{"formula": "Li2NbF6", "sg": "P-31m", "case": "(10-10) surface, ending in LiF2 over NbF2", "xc": "DFT-r2SCAN", "local magnetic moment of the topmost Nb atoms [Bohr magnetons]": 0.48}
{"formula": "Mn3Fe2Si3", "sg": "P63/mcm", "case": "(10-11) surface, ending in Mn over FeSi", "xc": "DFT-r2SCAN", "local magnetic moment of the topmost Mn atoms [Bohr magnetons]": 3.83, "local magnetic moment of the topmost Fe atoms [Bohr magnetons]": 2.48}
{"formula": "thortveitite-type As2Mn2O7", "case": "(001)-oriented surface, top layer half a plane of Mn, then 2 O", "xc": "r2SCAN+U", "local magnetic moment of the topmost Mn atoms [Bohr magnetons]": 3.99}
{"formula": "trigonal Al2F9Fe", "sg": "P-3m1", "case": "(01-11)-oriented surface, top layer half a plane of F, then FeAl2F6", "xc": "r2SCAN+U", "local magnetic moment of the topmost Fe atoms [Bohr magnetons]": 3.89}
{"formula": "Heusler Pd2MnGe", "sg": "Fm-3m", "case": "(111) surface, ending in half a plane of Ge over Pd", "xc": "DFT-r2SCAN", "local magnetic moment of the topmost Mn atoms [Bohr magnetons]": 4.11}
{"formula": "tetragonal Ba3Mo2O7", "sg": "I4/mmm", "case": "(001)-oriented surface, top layer O, then Ba", "xc": "r2SCAN+U", "local magnetic moment of the topmost Mo atoms [Bohr magnetons]": 1.04}
{"formula": "orthorhombic Co3Ga2Ge", "sg": "Cmmm", "case": "(010)-oriented surface, top layer Ga, then Co", "xc": "DFT-r2SCAN", "local magnetic moment of the topmost Co atoms [Bohr magnetons]": 0.74}
{"formula": "monoclinic GdHO5S", "sg": "P2_1/c", "case": "(10-2)-oriented surface, top layer O, then O and H", "xc": "DFT-r2SCAN", "local magnetic moment of the topmost Gd atoms [Bohr magnetons]": 6.86}